Q: What does r2SCAN with HSE06 band edges give for TaNi2 on InGaP2(001) (remark: this method failed its lab check)?
A: The electron barrier is 0.78 eV and the hole barrier is 0.96 eV.

Q: What does r2SCAN+rVV10 with HSE06 band edges give for the ZrN(100)/PtS$_2$ monolayer contact (remark: the sheet didn't stay whole; this method failed a lab check: a barrier's change between two contacts, against spectra)?
A: The electron barrier is 1.001 eV and the hole barrier is 1.65 eV.

Q: What does r2SCAN+rVV10 with HSE06 band edges give for Pmmn Ag3Sn(001) on Fddd Sc2S3(001) (remark: this method failed a lab check: a barrier's change between two metals on one substrate)?
A: The electron barrier is 0.28 eV and the hole barrier is 1.66 eV.

Q: What does r2SCAN+rVV10 with HSE06 band edges give for Nb(110)/HfO$_2$(210) (polar orthorhombic hafnia structure)?
A: The electron barrier is 1.81 eV.

Task: estimate the r2SCAN with HSE06 band edges result for c-BN(001) covered by Pt$_3$Ga (remark: this method failed its lab check).
Answer: electron barrier 2.22 eV and hole barrier 3.56 eV

Q: What does r2SCAN with hybrid band edges give for the a-Be$_{0.9}$Zr$_{0.1}$O$_{1.1}$/GaN interface (remark: a learned potential made the glass; this method failed a lab check: barrier for electrons)?
A: The electron barrier is 2.672 eV.

Task: estimate the r2SCAN+rVV10 with HSE06 band edges result for La$_2$SiO$_5$(010) contacted by NdS(100) (remark: this method failed a lab check: a barrier's change between two metals on one substrate; 4f levels left out).
Answer: electron barrier 1.47 eV and hole barrier 4.77 eV

Task: estimate the r2SCAN with HSE06 band edges result for H-terminated diamond(110) covered by YPt$_3$ (remark: this method failed its lab check).
Answer: electron barrier 4.77 eV and hole barrier 0.52 eV